formula	system	theory	remark	result
Ga–N bond cleavage in Ga(OH)2(H2O)-NHGa(OH)2(H2O) (a cluster model of GaN) by HF together with H3O⁺ in aqueous solution	explicit solvation by 3 extra waters, 1 molar etchant in preassociated form, bond from metal to entering group formed first	r²SCAN-D4/SMD//B3LYP-D4	this method missed its lab check; rough, as its top isn't a saddle; the metal has fewer neighbors than in many solids, so may react far more easily than its film; the metal may hold too few waters; ωB97M-V's barriers on metals are below measured ones; forms with a further bridge, which can be much lower, were left out	ΔG‡(25 °C, largest rise from reactants or any earlier minimum) 69.5 kJ mol⁻¹; log10 of the reaction rate per bond in 1/s from the Eyring equation at 25 °C with the preassociated etchant complex at 1 M 0.6
wet-etch step in which HF in water breaks the Si-Ge bond of the SiGe cluster model Si(GeH3)(OH)2-GeH3	4 extra explicit H2O, [etchant] = 1 M, associative pathway	LC-ωPBE-D3(BJ)/SMD//B3LYP-D4	this method missed its lab check; ωB97M-V's barriers for Ge and SiGe are far above those from measured etch rates	ΔG‡(25 °C, largest rise from reactants or any earlier minimum) 69.1 kJ mol⁻¹; log10 of the reaction rate per bond in 1/s from the Eyring equation at 25 °C with 1 M etchant 0.7